First-principles data

Sr2Cr2O5 (Pmmm, No. 47), spin polarization neglected by r2SCAN-L (remark: doubtful) => density of states within about 0.2 eV of the Fermi energy 0.714 states/eV per atom
Sc4SbS2 (Cmcm, No. 63), ε_biax = -3% in the (001) plane by r2SCAN => cell volume per atom 19.8 Å³/atom
AgHgSI (Pmma, No. 51), ε_biax = +1.6% in the (001) plane by GW (G0W0@r2SCAN) => calculated direct gap Eg,dir 2.465 eV
MnPtCu2 (P4/mmm), at 7.5 GPa by HISS => calculated VBM–CBM gap 0.00 eV
Ta2MoS4Se2 (P-6m2, No. 187), ε_biax = -3% in the (0001) plane by LDA => cell volume per atom 18.1 Å³/atom
SrMgAg5 (I-4m2, No. 119), (001)-plane biaxial strain: +1%, cell clamped out of plane by HSE06 => density of states within about 0.2 eV of the Fermi energy 0.353 states/eV per atom, elastic strain energy 1.616 meV/atom, mean biaxial stress (tension positive) 1.249 GPa
Fe4Ni8In3Ga (Pm-3m, No. 221) by r2SCAN => magnetization M 0.92 μB/atom
Mn2In3 (P4/m) by HISS (remark: not the ground state) => cell volume per atom 21.5 Å³/atom
ZnFeIr2 (Fm-3m) by PBEsol => magnetization M 1.03 μB/atom
Mo3Cr2 (P4/mmm, No. 123), [001] axis strained by +2.4%, remaining dimensions unchanged by r2SCAN => mean nearest-neighbour distance 2.639 angstrom, minimum distance from Mo to its nearest neighbors 2.629 angstrom, distance from Mo to its farthest first-shell neighbor 3.338 angstrom
Sc2LiCu2 (I4/mmm, No. 139) by r2SCAN+rVV10 => calculated VBM–CBM gap 0.00 eV
H4MnBi3NS6 (R3, No. 146) by PET-OMat-S (machine-learned potential) => polycrystalline shear modulus in the Voigt-Reuss-Hill approximation 10.17 GPa, aggregate Young's modulus Y (VRH) 26.79 GPa, elastic stiffness c11 32.42 GPa, elastic stiffness c12 22.46 GPa, elastic stiffness c13 14.81 GPa, elastic stiffness c33 51.02 GPa